Computed values

Pt<sub>5</sub>CuZn<sub>6</sub> [Cmmm] / r2SCAN meta-GGA / reflectance (450 nm): 50 % / reflectance (550 nm): 57 % / reflectance (633 nm): 62 % / reflectance (650 nm): 64 %
Os<sub>2</sub>NBr<sub>8</sub> [P-1] / r²SCAN+rVV10 shifted to the HSE06 gap / calculated onset above band gap: 0.05 eV / onset of direct absorption at 10 per μm: 0.86 eV / direct absorption at 589 nm: 28 per μm / efficiency of an ideal solar cell 0.5 μm thick by direct absorption: 23.4 %
LaPd<sub>8</sub>Bi<sub>2</sub> [Immm] / r2SCAN meta-GGA / absorption of a small sphere in water (400 to 700 nm): 17 μm²/μm³ / absorption of a small sphere in water (700 to 1350 nm): 4.1 μm²/μm³
thallium uranium selenide (Tl4USe5) [I4/m] / r²SCAN+rVV10 / volume: 29 Å³ per atom
Y<sub>3</sub>HfP<sub>4</sub> [Cmmm] / r2SCAN meta-GGA / field gradient Vzz (Hf): -3.19 ×10²¹ V/m² / field gradient's asymmetry (Hf): 0.74 / quadrupole coupling size (Hf): 260 MHz / highest NQR line (Hf): 52.5 MHz
Ir<sub>2</sub>CrGe [I4/mmm] / r²SCAN + spin-orbit coupling / orbital moments (spins along c, Cr): 0.042 μB / orbital moments (spins along a, Cr): 0.080 μB
Sc4RuPd [P4/mmm], 99Ru Mössbauer spectrum / r2SCAN meta-GGA / isomer shift against Ru metal (Ru): -0.08 mm/s / quadrupole coupling (Ru): 0.31 mm/s / field gradient Vzz (Ru): 3.94 ×10²¹ V/m² / field gradient's asymmetry (Ru): 0.00
La2Pt4AlGe3 [P-4m2] / r2SCAN meta-GGA / mean Bader charge (La): 1.65 e / mean Bader charge (Pt): -1.46 e / mean Bader charge (Al): 1.82 e / mean Bader charge (Ge): 0.24 e
YAu<sub>4</sub>Zn<sub>6</sub> [P-6m2] / r2SCAN meta-GGA / absorption of a small sphere in water (400 to 700 nm): 17 μm²/μm³ / absorption of a small sphere in water (700 to 1350 nm): 2.9 μm²/μm³
Ca2YZrAs4 [P2/m] / r2SCAN meta-GGA / plasma frequency: 2.90 eV / rms Fermi velocity: 4.93 ×10⁵ m/s / resistivity times mean free path: 30.9 ×10⁻¹⁶ Ω m² / lowest plasma frequency: 2.33 eV / highest plasma frequency: 3.17 eV / resistivity times mean free path along best axis: 26.1 ×10⁻¹⁶ Ω m²
Np3O8 [Cmmm] / r²SCAN+U / formation energy: -3.0 eV per atom
BaNiCuZn [R3m] / r2SCAN meta-GGA / nearest neighbours (Ni–Zn): 2.46 Å / nearest neighbours (Cu–Zn): 2.48 Å / nearest neighbours (Ba–Ni): 3.02 Å